Computed values

Si, hydrogen-carbon pair (H_i–C_i), q = 0, point group C1 by HSE06 at r²SCAN's lattice -> C-H bond distance at the defect in the 64-site cell with one k-point 1.100 Å
loss of the CH3C(CH2)C(CH2)CH2 ligand from Ru(CH3C(CH2)C(CH2)CH2)* to the Ru(10-15) surface, leaving Ru* by rev-vdW-DF2 (remark: this method missed its lab check; the saddle has no imaginary mode on a rigid slab; the barrier may be far too high, as the path may not begin at the reactant's lowest pose) -> barrier height from the adsorbed reactant to the transition state 0.78 eV
F on O's site in amorphous Ga-Zn oxide (Ga:Zn = 2:1), at an O site originally bonded to Ga at 1.86 Å, Ga at 1.92 Å, Ga at 2.02 Å by r²SCAN (remark: a learned potential made the glass; not checked against measurements; one site in one model) -> (+1/-1) defect level below the bottom of the conduction band -0.30 eV
InGaZnO4 in a low-density amorphous state at 5.24 g/cm³, In atom (bonded to 6 O at 2.10 to 2.50 Å), defect-free quenched configuration #2 by HSE06 on r²SCAN geometries (remark: such values missed their lab check, which had only other elements; a learned potential made the glass) -> ¹¹⁵In NQCC (C_Q) -260 MHz
ZrHfO4 (space group Pc, No. 7), vacancy-aluminum pair (V_O–Al_Hf), polar orthorhombic phase, Hf and Zr in alternate (001) planes, charge 0, spin 1/2, on the O site with 2 Hf and 2 Zr at a mean 2.19 Å, about C1 symmetry, nucleus: O with 2 Zr at 2.04 to 2.12 Å and 1 Hf at 2.14 Å, 5.13 Å from the atom with the most spin by DD-PBE0 on HSE06 geometries -> ¹⁷O isotropic hyperfine coupling constant -9.35 MHz, electron–nuclear dipolar coupling constant T for ¹⁷O (A∥ = A_iso + 2T) -1.76 MHz, ¹⁷O quadrupole coupling constant 1.90 MHz, site spin magnetisation (Voronoi-cell integration) 0.012 electrons
the gas-phase dissociative ionization e⁻ + MoI4 → MoI3 + I⁺ + 2 e⁻ by ωB97M-V//ωB97X-D3(BJ) (remark: not checked against measurements; includes a large, rough spin-orbit shift) -> 0 K thermochemical limit for the reaction 12.34 eV
a regular Al-O bond near the interface of amorphous Al2O3 on amorphous In3GaZn2O8, 0.0 Å into the amorphous Al2O3 from interface 1, total charge 0, reaction: among the atoms of Al-O + H2, a step that breaks In-O, In-O, Zn-O, O-Al, O-Al, Al-O and H-H and forms Ga-H, Ga-O, In-H, Zn-O, Zn-O, O-Al, O-H and Al-O by r²SCAN+rVV10 (remark: one path at one site in one model; a more direct path may be much lower; may include a change elsewhere in the stack; not checked against measurements) -> transition-state energy relative to the isolated neutral site and gas-phase H2 3.07 eV
beta-Si3N4, antimony atom occupying a nitrogen lattice site (Sb_N), on N bonded to 3 Si at 1.74 Å on average, magnetization 1 μB per cell at charge +3 and 0 μB per cell at charge +2, not the lowest-energy form at charge +2 by r²SCAN (remark: it has rearranged away from the named sites; this method missed its lab check) -> (+3/+2) defect level above the top of the valence band 0.02 eV, (+3/+2) defect level below the bottom of the conduction band 4.97 eV
hydroxylated α-Al2O3(0001), with 15.3 bridging OH per nm², C atom (in C13H17HfO; bonded to H, 2 C and Hf; C-C 1.45 to 1.46 Å, C-Hf 2.49 Å) of the adsorbed product of the step O-H* + Hf(MeCp)2Me(OMe) → O-Hf(MeCp)2(OMe)* + CH4, coverage 0.73 per nm² by PBEsol ΔSCF on r²SCAN+rVV10 geometries (remark: not checked against measurements; the product may have lower forms) -> core-level C 1s binding-energy shift (relative to C bonded to H, 2 C and Hf in gaseous Hf(MeCp)2Me(OMe), 1.42, 1.42 and 2.50 Å from its heavy neighbours) -2.75 eV
GaP, carbon interstitial (C_i) by r²SCAN (remark: this charge state isn't settled) -> shortest C–P separation, defect charge 0 1.69 Å
TiSi2 (space group Fddd, No. 70), interstitial nickel diffusion, cell setting with a < b < c by RPBE on r²SCAN geometries (remark: not checked against measurements) -> E_m (3D) 1.74 eV, formation energy of the highest transition state for Ni migration, referenced to bulk Ni 2.25 eV
V_O point defect at the 180° DW on (100) in o-ZrO2 (Pca2_1), 3-coordinate O site, defect at (0.25, 0.75, 0.25) of the nonpolar prototype cell, charge state 0, one per 51 Å² of a wall that preserves the tetragonal pattern and polar-layer registry and moves with each O staying in its cation tetrahedron by LDA on r²SCAN+rVV10 geometries (remark: not checked against measurements; the wall slides freely from some places; the fixed cell favours places midway through a step; depends on the cell's width) -> overall energy barrier for the domain wall to pass the defect, easier direction 0.326 eV, overall activation energy for the domain wall to cross the defect, harder direction 0.354 eV
amorphous HfO2 surface bearing 6.7 OH groups per nm², TiCl4 adsorbed, supercell area 1.19 nm², p_gas = 10 Pa by transition-state theory on rev-vdW-DF2//r²SCAN+rVV10 (remark: not checked against measurements; includes a surface proton's move; one patch of a glass that a learned potential made; the adsorbed molecule has a nearly broken bond) -> common logarithm of the fraction of sites occupied by the intact molecule at equilibrium at 250 °C, disregarding reactions 0.0
coincidence interface of B20 CoSi(001) with O-terminated α-quartz SiO2(0001), commensurate 8:7 interface supercell, rotated 0°, SiO2 strained 2.9%/1.8% by r²SCAN (remark: this method missed its lab check; an idealized interface; a lower structure may exist; the partner has distorted; the bare oxygen-rich face may have a lower form; the interface was relaxed in a higher electronic state; its electronic or magnetic state is unsure) -> adhesion work 4.32 J m⁻², W_sep (each side retains its interfacial atoms) 4.88 J m⁻²
rhombohedral YOF, tungsten interstitial (W_i) by DD-RSH-CAM (remark: this charge state isn't settled) -> shortest W–O separation, defect charge +6 1.89 Å, shortest W–O separation, defect charge +5 1.88 Å, shortest W–O separation, defect charge +4 2.03 Å, shortest W–O separation, defect charge +3 2.17 Å, shortest W–O separation, defect charge +2 2.22 Å, shortest W–O separation, defect charge +1 2.22 Å
amorphous SiC:H dielectric whose H atomic fraction is 42% (represented by Si40C44H60), one H2O molecule by r²SCAN on r²SCAN+rVV10 geometries (remark: not checked against measurements; the glass is a bond-switching model; in some cells a lower path may be missing, or what the saddle joins is unconfirmed, or the barrier is only a lower bound for its path) -> median E_a for permeation (highest transition state on the easiest route through the glass vs. the free gas, n = 5 cells) 1.17 eV, median of E_TS − E_min for diffusion over 5 cells (TS: highest point of the easiest path through the glass, min: lowest-energy site) 1.46 eV